- C₂₀H₁₅ClN₂O in No. 2: r2SCAN+rVV10 2p-projected electron count per C site in the occupied bands 2.7, normalized first moment of the occupied C 2p projected density of states about the VBM -4.93 eV, 1s-projected electron count per H site in the occupied bands 0.7, normalized first moment of the occupied H 1s projected density of states about the VBM -5.93 eV, 2p-projected electron count per O site in the occupied bands 4.6, normalized first moment of the occupied O 2p projected density of states about the VBM -3.05 eV
- Sn₄RhMg in No. 140: DFT (r2SCAN) average QTAIM atomic volume of Mg 6.6 Å^3, average QTAIM atomic volume of Rh 21.7 Å^3, average QTAIM atomic volume of Sn 26.4 Å^3
- Gd₆BCl₁₂ in No. 148: r2SCAN+rVV10 B quadrupolar coupling magnitude 0.023 MHz, highest-frequency B NQR line 0.011 MHz
- Rh₃Ni₂O₈ in No. 12: r2SCAN+U elastic stiffness constant C44 61.4 GPa, elastic stiffness constant C55 63.2 GPa, elastic stiffness constant C66 52.8 GPa, elastic stiffness constant C15 23.4 GPa, elastic stiffness constant C25 -4.6 GPa, elastic stiffness constant C35 24.8 GPa
- TaWMo in I4mm: DFT (r2SCAN) plasma frequency 6.62 eV, Fermi velocity v_F (rms) 8.82 ×10⁵ m/s, figure of merit ρ_0λ 10.3 ×10⁻¹⁶ Ω m², smallest intraband plasma frequency 6.01 eV, largest principal plasma frequency 6.90 eV, resistivity scaling figure of merit ρλ for the best axis 9.44 ×10⁻¹⁶ Ω m²
- Sr₃B₂S₆ in No. 15: DFT (r2SCAN) average Bader charge of Sr 1.56 e, average Bader charge of B 1.73 e, average Bader charge of S -1.36 e
- OsFeNa₂O₆ in No. 12: r2SCAN+U theoretical electronic band gap 0.00 eV
- C18H12O6Si in P-1: r2SCAN+rVV10 theoretical electronic band gap 3.22 eV
- AuPdLa₂ in No. 26: DFT (r2SCAN) main component V_zz of the EFG tensor at Pd -6.94 ×10²¹ V/m², asymmetry parameter of the electric field gradient at Pd 0.38, Pd quadrupolar coupling magnitude 111 MHz, highest-frequency Pd NQR line 32.3 MHz
- CdMgBaF₆ in No. 74: DFT (r2SCAN) ΔE_f -3.46 eV/atom
- SnNi₉Sc₂ in No. 123: DFT (r2SCAN) 3d-projected electron count per Sc site in the occupied bands 2.1, occupied Sc 3d band center relative to the Fermi level -2.52 eV, 3d-projected electron count per Ni site in the occupied bands 8.9, occupied Ni 3d band center relative to the Fermi level -1.83 eV, 5s-projected electron count per Sn site in the occupied bands 1.5, occupied Sn 5s band center relative to the Fermi level -8.55 eV
- Pb₃GeBr₆Cl₂ in No. 12: r2SCAN+rVV10 shifted to the HSE06 gap refractive index at 589 nm for light polarized at 43° to a 2.30, refractive index at 589 nm at 41° to the c axis 2.38, refractive index n_b at 589 nm 2.41
- W₂TlCsO₈ in No. 164: DFT (r2SCAN) shortest W–O distance 1.74 Å, shortest Tl–O distance 2.21 Å, shortest Cs–O distance 3.25 Å
- C₂₆H₂₂Bi₂Br₆S₄ in No. 2: r2SCAN+rVV10 shifted to the HSE06 gap theoretical blueshift of the absorption onset from the bandgap 0.02 eV, energy at which direct absorption first reaches 10 per micrometre 2.76 eV, absorption coefficient at 589 nm from direct transitions 0.00 per μm, ideal solar cell efficiency for a 0.5 μm thick absorber with direct absorption only 7.6 %
- Y4AgInO in Cmcm: DFT (r2SCAN) average QTAIM atomic volume of Y 18.1 Å^3, average QTAIM atomic volume of Ag 39.8 Å^3, average QTAIM atomic volume of In 43.4 Å^3, average QTAIM atomic volume of O 13.7 Å^3
- ScTa2B6 in P6/mmm: DFT (r2SCAN) bandwidth of hyperbolic dispersion 0.00 eV, interband ε_2 averaged over 800–2500 nm 26
- Rb5PaO5 in C2/c: DFT (r2SCAN) shortest Pa–O distance 2.13 Å, shortest Rb–O distance 2.74 Å
- Ta3Mo2B6 in Cmmm: DFT (r2SCAN) average Bader charge of Ta 1.42 e, average Bader charge of Mo 0.54 e, average Bader charge of B -0.89 e
- Zn₃AuCu₃ in No. 2: DFT (r2SCAN) plasma frequency 6.82 eV, Fermi velocity v_F (rms) 9.28 ×10⁵ m/s, figure of merit ρ_0λ 10.5 ×10⁻¹⁶ Ω m², smallest intraband plasma frequency 6.18 eV, largest principal plasma frequency 7.66 eV, resistivity scaling figure of merit ρλ for the best axis 8.87 ×10⁻¹⁶ Ω m²
- Y₆Se₃S₂ in No. 12: hybrid DFT (HSE06) theoretical electronic band gap 0.00 eV
- C₄H₄CdN₆S₄ in No. 15: r2SCAN+rVV10 shortest N–H distance 1.01 Å, shortest C–N distance 1.31 Å, shortest C–S distance 1.73 Å, shortest Cd–N distance 2.30 Å
- CuTaHf in No. 129: DFT (r2SCAN) interband ε_2 averaged over 800–2500 nm 26
- Au₄ScCa in No. 123: DFT (r2SCAN) bulk modulus 98 GPa
- PuNa₃Sb₂Te₆ in No. 12, 121Sb nuclear gamma resonance (NGR) spectrum: r2SCAN+rVV10 Sb IS vs. InSb -7.20 mm/s, Mössbauer quadrupole coupling of antimony 0.61 mm/s, main component V_zz of the EFG tensor at Sb -1.40 ×10²¹ V/m², asymmetry parameter of the electric field gradient at Sb 0.32
- Fe₂CrB₄ in No. 71: DFT (r2SCAN) net magnetization 0.00 Bohr magnetons per atom
- Sc₂Se₂O₁₀Te in No. 14: hybrid DFT (HSE06) theoretical electronic band gap 5.39 eV
- MoIrP in Pnma: DFT (r2SCAN) g(E_F) 0.19 per eV per atom
- InZnTlCl₄ in No. 11: r2SCAN+rVV10 hole effective mass along the b axis 1.1 m0, hole effective mass m_h* at 7° from [001] 1.3 m0, hole effective mass at 7° from the a* axis 6.1 m0
- UBa₂Cs₃Te₆ in No. 12: hybrid DFT (HSE06) theoretical E_g^dir 1.48 eV
- Ga₅RuMg in No. 123: DFT (r2SCAN) main component V_zz of the EFG tensor at Mg -1.67 ×10²¹ V/m², asymmetry parameter of the electric field gradient at Mg 0.00, Mg quadrupolar coupling magnitude 8.05 MHz, highest-frequency Mg NQR line 2.41 MHz, main component V_zz of the EFG tensor at Ru 5.22 ×10²¹ V/m², asymmetry parameter of the electric field gradient at Ru 0.00
- HfY₂N₃ in No. 139: DFT (r2SCAN) CIELAB lightness L* 35, a* 44, colour coordinate b* -18, C* value in CIELAB color space 48
- Zr₂ZnLaN₄ in No. 63: DFT (r2SCAN) Zn quadrupolar coupling magnitude 1.49 MHz, highest-frequency Zn NQR line 0.406 MHz, main component V_zz of the EFG tensor at Zr -2.79 ×10²¹ V/m², asymmetry parameter of the electric field gradient at Zr 0.77, Zr quadrupolar coupling magnitude 11.9 MHz, highest-frequency Zr NQR line 3.26 MHz